Q: What does harmonic transition-state theory on RPBE//rev-vdW-DF2 give for cleavage of chlorine from surface-bound AlClI, with AlI and Cl both staying adsorbed, on Al<sub>3</sub>Ta(110) terminated by aluminum (remark: the surface itself rearranges)?
A: The log10 of the backward rate constant in s⁻¹ (300 °C, per site at unit coverages) is 12.2.

Task: estimate the LAK on r2SCAN geometries result for an O atom (bonded to 2 In and 1 Ga; 2.80 Å from the defect) at an O vacancy (charge 0; the missing O was bonded to 3 In and 1 Ga; nearest metals In at 1.5 Å, Ga at 1.8 Å, In at 2.6 Å, In at 2.7 Å and Ga at 3.2 Å) in amorphous InGaZnO<sub>4</sub> with a low mass density of 5.53 g cm⁻³ (remark: such values missed their lab check; a learned potential made the glass; includes a lasting rearrangement of the glass).
Answer: quadrupole coupling C_Q of ¹⁷O 6.14 MHz

Task: estimate the r2SCAN molecular dynamics result for one impact of a neutral 30 eV Ar atom on graphite(0001) (incident along the normal, on a line that passes 0.70 Å from C at the top and 0.72 Å from C at the top, slab at 0 K) (remark: one trajectory, not a mean).
Answer: kinetic energy of the atoms that stay (at the run's end, after 262 fs) 12.09 eV, gain in potential energy (at the run's end, after 262 fs) 8.10 eV and energy carried off by the damping that stands for the surrounding solid (at the run's end, after 262 fs) 7.83 eV

Task: estimate the rev-vdW-DF2 result for the Co(CH<sub>2</sub>CHCH)(CO)<sub>3</sub>* fragmentation step giving Co(CO)<sub>3</sub>* + CH<sub>2</sub>CHCH* on an Co(0001) slab (remark: this method puts whole depositions too far uphill; a ligand is bound by another atom than usual).
Answer: reaction energy (each species adsorbed separately) -0.14 eV

Q: What does HSE06 (relaxed in HSE06) + transition-state theory with r2SCAN prefactors give for V_O in amorphous In-Ga-Zn-O (In:Ga:Zn = 2:1:3 at. ratio) (model 1 (162 atoms/cell)) (remark: a learned potential made the glass; not checked against measurements; corrected for the glass's own relaxation)?
A: The activation energy of the defect's diffusivity (charge +2, 100 to 400 °C) is 1.77 eV and the log10 of the diffusivity's Arrhenius prefactor in cm²/s (charge +2, 100 to 400 °C) is -1.8.

Q: What does ωB97M-V/C-PCM//B3LYP-D4 give for the aqueous cleavage of the Si-O bond of Si(OH)F2-OSiH3 (a cluster model of SiO2) by F⁻ with NH4⁺ (3 further explicit waters, etchant at 1 mol/L, its parts already together, associative path) (remark: this method missed its lab check)?
A: The Gibbs energy barrier at 25 °C (largest rise from the reactants or any minimum reached first) is 68.2 kJ/mol and the log10 of the Eyring rate per bond in s⁻¹ (25 °C, 1 mol/L of preassociated etchant) is 0.8.

Task: estimate the r2SCAN+rVV10 result for polar o-phase (Pca21) ZrO<sub>2</sub> containing uncompensated O vacancies at a site concentration of 1.56% (Zr<sub>32</sub>O<sub>63</sub> cell, film with (111) orientation at -2% equibiaxial strain).
Answer: volume per cation site 33.03 Å³, mean polar displacement of the anions from their fluorite sites 0.314 Å and mean in-plane stress (positive if tensile) -8.3 GPa

Task: estimate the LAK on r2SCAN geometries result for an O atom (bonded to 3 In; to 4 In without the defect; 3.55 Å from the defect) at interstitial H (charge -1; as H on metal; nearest metals In at 1.8 Å, In at 2.2 Å, In at 2.8 Å, In at 3.4 Å and In at 3.5 Å) in In<sub>2</sub>O<sub>3</sub> (amorphous) (remark: such values missed their lab check; a learned potential made the glass; usually not the lowest form at this charge).
Answer: quadrupole coupling C_Q of ¹⁷O 2.97 MHz

Q: What does ωB97M-V//r2SCAN+rVV10 give for GeCl4 adsorbed on a-Si<sub>2</sub>N<sub>2</sub>O (NH<sub>2</sub>: 1.7 nm⁻², OH: 3.4 nm⁻², NH: 3.4 nm⁻²) (A = 1.18 nm² per cell) (remark: not checked against measurements; includes a surface proton's move; one patch of a glass that a learned potential made; the slab has a lower form)?
A: The molecular adsorption energy (negative if bound) is -0.68 eV.

Task: estimate the B3LYP-D4/C-PCM with no outer waters result for [Ru(C<sub>2</sub>H<sub>3</sub>N<sub>3</sub>)(OH)(H<sub>2</sub>O)<sub>4</sub>]²⁺ dissolved in water (octahedral, doublet, ligand bound by 1 ring N, protonated at ring N; ligand, in any protonation state: 1,2,3-triazole).
Answer: highest harmonic wavenumber 3803 cm-1

Task: estimate the PBE0-D3(BJ)/SMD//B3LYP-D4 result for the aqueous cleavage of the Hf-O bond of Hf(OH)3-OY(OH)2(H2O) (a cluster model of doped or mixed HfO2) by HF2⁻ (3 further explicit waters, etchant at 1 mol/L, a path on which the metal first binds the new group) (remark: this method missed its lab check; the change with temperature is unreliable; rough, as its top isn't a saddle; the metal has fewer neighbors than in many solids, so may react far more easily than its film; the metal may hold too few waters; ωB97M-V's barriers on metals are below measured ones; forms with a further bridge, which can be much lower, were left out).
Answer: log10 of the Eyring rate per bond in s⁻¹ (80 °C, 1 mol/L of etchant) 6.7

Q: What does HSE06 on r2SCAN+rVV10 geometries give for a free-standing (100) film of 4 cation layers cut from body-centred tetragonal (P42/mnm) ZnO (5.5 x 5.5 x 3.3 Å reference cell for hkl, uncovered surfaces) (remark: not checked against measurements; the k-mesh can miss a band edge)?
A: The ionisation energy (mean of both faces) is 6.62 eV, the electron affinity (mean of both faces) is 3.95 eV and the calculated band gap (counting any surface states) is 2.7 eV.

Q: What does ωB97M(2)//PBE0-D3(BJ) give for the gas-phase reaction Mo(NtBu)2H(NMe2) → Mo(NtBu)2 + HNMe2 (remark: not checked against measurements; a ground state's spin is unsure)?
A: The reaction enthalpy at 298 K is 283.1 kJ/mol.

Task: estimate the HSE06 on r2SCAN+rVV10 geometries result for zinc-blende-type GaN alloyed with La at a cation fraction of 33.3% (cell and ions relaxed to zero stress, single Ga<sub>32</sub>La<sub>16</sub>N<sub>48</sub> SQS cell) (remark: this method missed its lab check).
Answer: calculated band gap (counting any defect levels) 2.5 eV

Task: estimate the PW6B95-D3(BJ)//ωB97X-D3(BJ) result for the complex of Ti(CH<sub>3</sub>)Br<sub>3</sub> with Al(CH<sub>3</sub>)<sub>2</sub>Br formed when TiBr<sub>4</sub> and Al(CH<sub>3</sub>)<sub>3</sub> exchange ligands in the gas phase (2S+1 = 1) (remark: not checked against measurements).
Answer: enthalpy at 298 K relative to the separated reactants -72.8 kJ/mol

Task: estimate the scalar-relativistic PBE0 result for an isolated pair of neutral Mo and Au atoms (lowest electronic state found, head-on collision, by centre-of-mass energy) (remark: not checked against measurements).
Answer: distance of closest approach (at 1000 eV) 0.733 Å and distance of closest approach (at 3000 eV) 0.536 Å

Q: What does vdW-DF2 give for AlMe2Cl adsorbed on bare Rh(111) (coverage 1.01 per nm², reacted: split into AlCH3Cl (on Rh) and CH3 (on Rh), 1 Al-C bond opened) (remark: the same calculation in r2SCAN+rVV10 missed its lab check; counts from the monomer, though the vapour can be largely dimers; other products may be lower)?
A: The reactive adsorption energy from the gas (negative if exothermic) is -1.14 eV.

Task: estimate the DD-PBE0 on HSE06 geometries result for a Ge vacancy in rutile GeO<sub>2</sub> [P4<sub>2</sub>/mnm] (charge 0, spin 1, about Cs symmetry, nucleus: O with 2 Ge at 1.78 Å, 2.21 Å from the atom with the most spin, mean of 2 alike) (remark: a lower, rearranged state exists; the state is in doubt; the ground state is unsure).
Answer: isotropic ¹⁷O hyperfine coupling a -27.3 MHz, axial ¹⁷O hyperfine coupling b (A∥ = a + 2b) -6.72 MHz, quadrupole coupling eQVzz/h of ¹⁷O 6.85 MHz and net spin on the atom (in its Voronoi cell) 0.083 electrons

Task: estimate the scalar-relativistic r2SCAN result for the Al + Ru system (two neutral atoms in free space) (lowest state identified, spin-unrestricted SCF).
Answer: expectation value of S² (1.1 Å apart) 0.76, expectation value of S² (1.2 Å apart) 0.76, expectation value of S² (1.3 Å apart) 0.76, expectation value of S² (1.4 Å apart) 0.76, expectation value of S² (1.5 Å apart) 0.78 and expectation value of S² (1.6 Å apart) 0.81

Q: What does r2SCAN+rVV10 give for a free-standing (110) film of 8 cation layers cut from monoclinic (P21/c) HfO2 (with 1 HF taken up on each face per 38 Å² cell) (remark: not checked against measurements)?
A: The effective coordination number in cation layer 1 (counted from the surface, mean of both faces) is 5.8, the effective coordination number in cation layer 2 (counted from the surface, mean of both faces) is 6.8, the effective coordination number in cation layer 3 (counted from the surface, mean of both faces) is 6.7 and the effective coordination number in cation layer 4 (counted from the surface, mean of both faces) is 6.8.

Q: What does r²SCAN give for Hf migration by the interstitial mechanism in diamond-cubic Ge [Fd-3m] (path: the lowest for long-range travel, charge +2) (remark: this method missed its lab check)?
A: The lowest principal value of the saddle's elastic dipole less the ground state's orientation average (positive if it expands the crystal) is 4.5 eV, the middle principal value of the saddle's elastic dipole less the ground state's orientation average (positive if it expands the crystal) is 6.3 eV and the highest principal value of the saddle's elastic dipole less the ground state's orientation average (positive if it expands the crystal) is 6.3 eV.

Q: What does PBEsol on r2SCAN+rVV10 geometries give for Si in place of Al paired with C in place of N at the 180° domain wall on (21-30) in wurtzite AlN (an IDB* with a kink every 2½ cells, whose step moves those kinks, charge 0, defect at (0.333, 0.667, 0) and (0.333, 0.667, -0.5) of the non-polar parent's cell, one defect per 82 Å² of wall) (remark: not checked against measurements)?
A: The binding energy to the wall (positive if they attract) is 0.100 eV and the size of its energy difference between the two domains is 0.704 eV.

Q: What does LAK + Boltzmann transport give for bcc W(110) under a monolayer of hexagonal BN (114 Å² surface cell) (remark: the same calculation in r2SCAN missed its lab check)?
A: The diffuseness 1 - p of electron scattering (share of drift momentum lost, 0 if specular) is 0.029, the added resistivity times thickness per surface of a thick film (averaged over current directions) is 0.48 μΩ cm nm, the added resistivity times thickness per surface of a thick film (current along [001]) is 0.43 μΩ cm nm and the added resistivity times thickness per surface of a thick film (current along [1-10]) is 0.53 μΩ cm nm.

Q: What does transition-state theory on ωB97M-V//r2SCAN+rVV10 give for the reaction O-H* + GaMe3 → O-GaMe2* + CH4 (GaMe3 = trimethylgallium) at a full inhibitor layer of aniline (bound by aniline + OH* → C6H6N* + H2O; 4.5 per nm²), less one molecule per cell, on amorphous Al2O3 with 7.2 OH per nm² (1.11 nm² cell, gas at 10 Pa) (remark: not checked against measurements; a higher saddle may lie on the way; one patch of a glass that a learned potential made; the slab has a lower form; with estimated vibrations)?
A: The log10 of the net rate per site in s⁻¹, ignoring competing reactions (150 °C) is -7.2, the log10 of the net rate per site in s⁻¹, ignoring competing reactions (250 °C) is -6.5 and the log10 of the net rate per site in s⁻¹, ignoring competing reactions (350 °C) is -6.0.